Formula	Symmetry	Case	Theory	Remark	Result
rock-salt MgO	-	nickel dopant on a magnesium site (Ni$_{Mg}$), neutral defect with 2 unpaired electrons, concentration 1 × 10²⁰ cm⁻³	PBEsol (partly with r²SCAN force constants) + T-matrix and Boltzmann transport	the same calculation in r2SCAN missed its lab check; leaves out scattering by the defect's spin or reorientation	avg. phonon-defect scattering rate (ΔM only, f = 2 THz) 0.24 ns⁻¹; avg. phonon-defect scattering rate (ΔM only, f = 3 THz) 1.7 ns⁻¹; avg. phonon-defect scattering rate (ΔM only, f = 4 THz) 9.1 ns⁻¹; avg. phonon-defect scattering rate (ΔM only, f = 6 THz) 140 ns⁻¹; avg. phonon-defect scattering rate (ΔM only, f = 8 THz) 34 ns⁻¹; avg. phonon-defect scattering rate (ΔM only, f = 12 THz) 17 ns⁻¹
4H-SiC	P63mc	Ag on Si's site, 4H polytype, hexagonal (h) Si site, neutral, 3 unpaired electrons, 1e20 defects/cm³	r²SCAN + T-matrix and Boltzmann transport	this method missed its lab check; leaves out scattering by the defect's spin or reorientation	avg. phonon-defect scattering rate (ΔM only, f = 2 THz) 0.72 ns⁻¹; avg. phonon-defect scattering rate (ΔM only, f = 3 THz) 5.3 ns⁻¹; avg. phonon-defect scattering rate (ΔM only, f = 4 THz) 33 ns⁻¹; avg. phonon-defect scattering rate (ΔM only, f = 6 THz) 370 ns⁻¹; avg. phonon-defect scattering rate (ΔM only, f = 8 THz) 85 ns⁻¹; avg. phonon-defect scattering rate (ΔM only, f = 12 THz) 64 ns⁻¹
β-Si$_3$N$_4$	#176	carbon dopant on a silicon site (C$_{Si}$), defect charge -2, C in a relaxed off-site position, scattering by free carriers excluded, 1e20 defects per cm³	r²SCAN + T-matrix and Boltzmann transport	this method missed its lab check on dopants that give free carriers; this method makes the pure crystal's conductivity far too high	avg. phonon-defect scattering rate (ΔM only, f = 2 THz) 0.040 ns⁻¹; avg. phonon-defect scattering rate (ΔM only, f = 3 THz) 0.26 ns⁻¹; avg. phonon-defect scattering rate (ΔM only, f = 4 THz) 0.63 ns⁻¹; avg. phonon-defect scattering rate (ΔM only, f = 6 THz) 3.4 ns⁻¹; avg. phonon-defect scattering rate (ΔM only, f = 8 THz) 11 ns⁻¹; avg. phonon-defect scattering rate (ΔM only, f = 12 THz) 20 ns⁻¹
wurtzite ZnO	P63mc	Zr on Zn's site, charge +2, no free-carrier scattering, 1e20 defects/cm³	PBEsol (partly with r²SCAN force constants) + T-matrix and Boltzmann transport	the same calculation in r2SCAN missed its lab check on dopants that give free carriers; the change in the bonds probably reaches beyond the atoms calculated; the longest shear waves are probably too slow	avg. phonon-defect scattering rate (ΔM only, f = 0.5 THz) 0.0020 ns⁻¹; avg. phonon-defect scattering rate (ΔM only, f = 1 THz) 0.033 ns⁻¹
beta-Ga$_2$O$_3$	-	scandium dopant on a gallium site (Sc$_{Ga}$), octahedral Ga site, neutral charge state, defect concentration 1 × 10²⁰ cm⁻³	r²SCAN + T-matrix and Boltzmann transport	this method missed its lab check	avg. phonon-defect scattering rate (ΔM only, f = 1.5 THz) 0.051 ns⁻¹; avg. phonon-defect scattering rate (ΔM only, f = 2 THz) 0.18 ns⁻¹; avg. phonon-defect scattering rate (ΔM only, f = 3 THz) 0.84 ns⁻¹; avg. phonon-defect scattering rate (ΔM only, f = 4 THz) 5.8 ns⁻¹; avg. phonon-defect scattering rate (ΔM only, f = 6 THz) 15 ns⁻¹
zinc-blende Ge$_{0.5}$Si$_{0.5}$	-	aluminum dopant on a silicon site (Al$_{Si}$), ordered host, 1×10²⁰ defects per cm³ in charge state -1, excluding free-carrier scattering	HSE06 (partly with r²SCAN force constants) + T-matrix and Boltzmann transport	the same calculation in r2SCAN missed its lab check on dopants that give free carriers; the change in the bonds probably reaches beyond the atoms calculated; the real, disordered material conducts heat much less well	avg. phonon-defect scattering rate (ΔM only, f = 0.5 THz) 2.2e-06 ns⁻¹; avg. phonon-defect scattering rate (ΔM only, f = 1 THz) 3.7e-05 ns⁻¹; avg. phonon-defect scattering rate (ΔM only, f = 1.5 THz) 0.00021 ns⁻¹; avg. phonon-defect scattering rate (ΔM only, f = 2 THz) 0.00085 ns⁻¹; avg. phonon-defect scattering rate (ΔM only, f = 3 THz) 0.011 ns⁻¹; avg. phonon-defect scattering rate (ΔM only, f = 4 THz) 0.012 ns⁻¹
diamond cubic Si	#227	substitutional beryllium (Be$_{Si}$), 1E20 defects/cc, defect charge -2, free-carrier scattering off	r²SCAN + T-matrix and Boltzmann transport	this method missed its lab check on dopants that give free carriers	avg. phonon-defect scattering rate (ΔM only, f = 1 THz) 0.012 ns⁻¹; avg. phonon-defect scattering rate (ΔM only, f = 1.5 THz) 0.061 ns⁻¹; avg. phonon-defect scattering rate (ΔM only, f = 2 THz) 0.20 ns⁻¹; avg. phonon-defect scattering rate (ΔM only, f = 3 THz) 1.3 ns⁻¹; avg. phonon-defect scattering rate (ΔM only, f = 4 THz) 7.2 ns⁻¹; avg. phonon-defect scattering rate (ΔM only, f = 6 THz) 30 ns⁻¹
alpha-Al2O3	R-3c	Si on Al's site, charge +1, no free-carrier scattering, 1e20 defects/cm³	PBEsol (partly with r²SCAN force constants) + T-matrix and Boltzmann transport	the same calculation in r2SCAN missed its lab check on dopants that give free carriers	avg. phonon-defect scattering rate (ΔM only, f = 2 THz) 0.00014 ns⁻¹; avg. phonon-defect scattering rate (ΔM only, f = 3 THz) 0.00075 ns⁻¹; avg. phonon-defect scattering rate (ΔM only, f = 4 THz) 0.0027 ns⁻¹; avg. phonon-defect scattering rate (ΔM only, f = 6 THz) 0.024 ns⁻¹; avg. phonon-defect scattering rate (ΔM only, f = 8 THz) 0.14 ns⁻¹; avg. phonon-defect scattering rate (ΔM only, f = 12 THz) 0.22 ns⁻¹
C	Fd-3m	Br on C's site, charge +1, no free-carrier scattering, 1e20 defects/cm³	PBEsol (partly with r²SCAN force constants) + T-matrix and Boltzmann transport	the same calculation in r2SCAN missed its lab check on dopants that give free carriers; from a small supercell, whose images affect the defect strongly; the force constants are rough	avg. phonon-defect scattering rate (ΔM only, f = 4 THz) 2.1 ns⁻¹; avg. phonon-defect scattering rate (ΔM only, f = 6 THz) 21 ns⁻¹; avg. phonon-defect scattering rate (ΔM only, f = 8 THz) 260 ns⁻¹; avg. phonon-defect scattering rate (ΔM only, f = 12 THz) 170 ns⁻¹; avg. phonon-defect scattering rate (ΔM only, f = 16 THz) 68 ns⁻¹; avg. phonon-defect scattering rate (ΔM only, f = 24 THz) 79 ns⁻¹
zinc-blende InP	-	iron dopant on an indium site (Fe$_{In}$), neutral defect with 5 unpaired electrons, concentration 1 × 10²⁰ cm⁻³	HSE06 (partly with r²SCAN force constants) + T-matrix and Boltzmann transport	the same calculation in r2SCAN missed its lab check; leaves out scattering by the defect's spin or reorientation	avg. phonon-defect scattering rate (ΔM only, f = 0.5 THz) 0.012 ns⁻¹; avg. phonon-defect scattering rate (ΔM only, f = 1 THz) 0.22 ns⁻¹; avg. phonon-defect scattering rate (ΔM only, f = 1.5 THz) 1.6 ns⁻¹; avg. phonon-defect scattering rate (ΔM only, f = 2 THz) 9.4 ns⁻¹; avg. phonon-defect scattering rate (ΔM only, f = 3 THz) 57 ns⁻¹
diamond-cubic Ge	Fd-3m	Pb on Ge's site, neutral, 1e20 defects/cm³	r²SCAN + T-matrix and Boltzmann transport	this method missed its lab check	avg. phonon-defect scattering rate (ΔM only, f = 0.5 THz) 0.041 ns⁻¹; avg. phonon-defect scattering rate (ΔM only, f = 1 THz) 0.98 ns⁻¹; avg. phonon-defect scattering rate (ΔM only, f = 1.5 THz) 15 ns⁻¹; avg. phonon-defect scattering rate (ΔM only, f = 2 THz) 70 ns⁻¹; avg. phonon-defect scattering rate (ΔM only, f = 3 THz) 25 ns⁻¹; avg. phonon-defect scattering rate (ΔM only, f = 4 THz) 11 ns⁻¹
ZnInGaO$_4$	#160	phosphorus dopant on a gallium site (P$_{Ga}$), ordered host, 1×10²⁰ defects per cm³ in charge state +2, excluding free-carrier scattering	r²SCAN + T-matrix and Boltzmann transport	this method missed its lab check on dopants that give free carriers; the real, disordered material conducts heat much less well	avg. phonon-defect scattering rate (ΔM only, f = 0.5 THz) 0.0017 ns⁻¹; avg. phonon-defect scattering rate (ΔM only, f = 1 THz) 0.026 ns⁻¹; avg. phonon-defect scattering rate (ΔM only, f = 1.5 THz) 0.13 ns⁻¹; avg. phonon-defect scattering rate (ΔM only, f = 2 THz) 0.38 ns⁻¹; avg. phonon-defect scattering rate (ΔM only, f = 3 THz) 0.69 ns⁻¹; avg. phonon-defect scattering rate (ΔM only, f = 4 THz) 2.5 ns⁻¹